{"compound": "orthorhombic InBNAs", "space_group": "#38", "method": "rev-vdW-DF2", "lowest optical phonon frequency at Γ (imaginary shown as negative) [1/cm]": 120.7}
{"compound": "PdCuO2", "space_group": "R-3m", "method": "PET-OMat-S (machine-learned potential)", "lowest optical phonon frequency at Γ (imaginary shown as negative) [1/cm]": 141.4}
{"compound": "InGaAl4N6", "space_group": "Cm", "method": "DFT (r2SCAN)", "lowest optical phonon frequency at Γ (imaginary shown as negative) [1/cm]": 116.2, "mean clamped-ion dielectric constant": 4.812, "orientationally averaged refractive index in the long-wavelength limit": 2.194}
{"compound": "tetragonal Rh2NiGe", "space_group": "#123", "method": "DFT-PBEsol", "lowest optical phonon frequency at Γ (imaginary shown as negative) [1/cm]": 104.3}
{"compound": "tetragonal Ba2IrO4", "space_group": "#139", "system": "+1% equibiaxial strain in (110)", "method": "hybrid DFT (HSE06)", "lowest optical phonon frequency at Γ (imaginary shown as negative) [1/cm]": 89.14}
{"compound": "tetragonal Sr4ZnAu", "space_group": "#123", "method": "DFT-PBEsol", "lowest optical phonon frequency at Γ (imaginary shown as negative) [1/cm]": 28.51}
{"compound": "GaS", "space_group": "R-3m", "system": "+2.25% shear strain between [11-20] and [0001]", "method": "rVV10", "lowest optical phonon frequency at Γ (imaginary shown as negative) [1/cm]": 70.52}
{"compound": "rhombohedral Sb2Te3", "space_group": "#166", "method": "BEEF-vdW", "lowest optical phonon frequency at Γ (imaginary shown as negative) [1/cm]": 43.25}
{"compound": "orthorhombic ZnBiP", "space_group": "#24", "method": "hybrid DFT (HSE06)", "lowest optical phonon frequency at Γ (imaginary shown as negative) [1/cm]": 53.21}
{"compound": "trigonal ZnVF6", "space_group": "#149", "system": "fixed ZnNbF6 cell", "method": "MACE-MPA-0 (machine-learned potential)", "lowest optical phonon frequency at Γ (imaginary shown as negative) [1/cm]": 73.16}
{"compound": "K2TlInCl8", "space_group": "I-4", "system": "at 1 GPa", "method": "DFT-PBEsol", "lowest optical phonon frequency at Γ (imaginary shown as negative) [1/cm]": 34.49, "mean clamped-ion dielectric constant": 3.114, "orientationally averaged refractive index in the long-wavelength limit": 1.765, "optical birefringence (extraordinary minus ordinary)": -0.010}
{"compound": "hexagonal SnPbSeTe", "space_group": "#186", "system": "fixed SnCdSeTe cell", "method": "r2SCAN+rVV10", "lowest optical phonon frequency at Γ (imaginary shown as negative) [1/cm]": -34.83}
{"compound": "BiAsTe2S", "space_group": "P2/m", "method": "PET-MAD-S 1.6+D3(BJ) (machine-learned potential)", "lowest optical phonon frequency at Γ (imaginary shown as negative) [1/cm]": -61.45}
{"compound": "monoclinic Mg2Cd2STe3", "space_group": "#8", "system": "P = 1.5 GPa", "method": "DFT-PBEsol", "lowest optical phonon frequency at Γ (imaginary shown as negative) [1/cm]": 28.99}
{"compound": "monoclinic TlNbO4", "space_group": "#13", "method": "DFT (r2SCAN)", "lowest optical phonon frequency at Γ (imaginary shown as negative) [1/cm]": 84.13}
{"compound": "tetragonal HfPt8", "space_group": "#139", "method": "SevenNet-0 (machine-learned potential)", "lowest optical phonon frequency at Γ (imaginary shown as negative) [1/cm]": 38.33}
{"compound": "tetragonal LuNbO4", "space_group": "#125", "method": "r2SCAN+D3(BJ)-ATM", "lowest optical phonon frequency at Γ (imaginary shown as negative) [1/cm]": 90.95, "mean clamped-ion dielectric constant": 4.741, "orientationally averaged refractive index in the long-wavelength limit": 2.177, "optical birefringence (extraordinary minus ordinary)": 0.061}
{"compound": "orthorhombic CoPdNi4", "space_group": "#65", "method": "DFT (r2SCAN)", "lowest optical phonon frequency at Γ (imaginary shown as negative) [1/cm]": 146.7}
{"compound": "Mg3CdHg2Te6", "space_group": "C2/m", "method": "hybrid DFT (HSE06)", "lowest optical phonon frequency at Γ (imaginary shown as negative) [1/cm]": 30.44}
{"compound": "rocksalt MgSe", "system": "uniaxially strained by +1.2% along [001]", "experiment": "unstrained MgSe (rock salt, Fm-3m): refractive index 2.44 (at 589 nm); unstrained MgSe (rock-salt, Fm-3m): electronic permittivity 5.95", "method": "DFT-PBEsol", "lowest optical phonon frequency at Γ (imaginary shown as negative) [1/cm]": 166.0, "mean clamped-ion dielectric constant": 6.640, "orientationally averaged refractive index in the long-wavelength limit": 2.577, "optical birefringence (extraordinary minus ordinary)": 0.010}
{"compound": "tetragonal Ag2HgSnS4", "space_group": "#121", "system": "uniaxially strained by +1% along [001]", "method": "MACE-MPA-0 (machine-learned potential)", "lowest optical phonon frequency at Γ (imaginary shown as negative) [1/cm]": 31.43}
{"compound": "GdAsO4", "space_group": "I41/amd", "method": "hybrid DFT (HSE06)", "lowest optical phonon frequency at Γ (imaginary shown as negative) [1/cm]": 100.7}
{"compound": "SrTi2Ir3", "space_group": "P4/mmm", "system": "on the lattice of LaTi2Ir3", "method": "hybrid DFT (HSE06)", "lowest optical phonon frequency at Γ (imaginary shown as negative) [1/cm]": 65.52}
{"compound": "rhombohedral YAuO2", "space_group": "#166", "method": "DFT-PBEsol", "lowest optical phonon frequency at Γ (imaginary shown as negative) [1/cm]": 94.84, "mean clamped-ion dielectric constant": 5.697, "orientationally averaged refractive index in the long-wavelength limit": 2.387, "optical birefringence (extraordinary minus ordinary)": -0.141}